DFT results

| Formula | Space group | System | Functional | Remark | Result |
|---|---|---|---|---|---|
| Mn23C6 | Fm-3m, no. 225 | - | MS-B86bl | doubtful | density of states within about 0.4 eV of the Fermi energy 0.803 states/eV per atom; spin polarization P close to the Fermi level 3.21 %; maximum site-projected spin moment 3.031 μB |
| SnZnRhIr | F-43m, no. 216 | (110) face, 11.0 Å thick film | r²SCAN | - | density of states within about 0.2 eV of the Fermi energy 0.448 states/eV per atom |
| Ge2Si3 | I4_1, no. 80 | neutral Vac_Si (next to 2 Ge and 2 Si), 40-atom supercell | r²SCAN | - | average outward breathing displacement of the defect's nearest neighbours -0.283 angstrom; largest displacement magnitude among host-lattice atoms 0.441 angstrom |
| YCa3 | P4/nmm, no. 129 | (001) face, 21.5 Å thick film | HSE | - | density of states within about 0.2 eV of the Fermi energy 0.990 states/eV per atom |
| Ir | R-3m | - | r²SCAN | - | density of states within about 0.2 eV of the Fermi energy 1.008 states/eV per atom; Fermi-surface average of v_F 5.641 10⁵ m/s |
| InGaSe2 | Pmm2 | sheet, 2 layers | HISS | - | electron affinity 3.96 eV |
| Al3Ir | P4_2/mnm, no. 136 | (100) face, 9.8 Å thick film | HSE | doubtful: it includes the strain energy of another functional's geometry | specific surface energy 2.06 J m⁻² |
| TiAgAl2 | P4mm | (110) surface, 4.2 Å film | r²SCAN | - | mean distance to the closest neighbouring atom 2.695 angstrom; slab thickness between the outermost nuclei 2.496 angstrom; minimum nearest-neighbour distance 2.685 angstrom |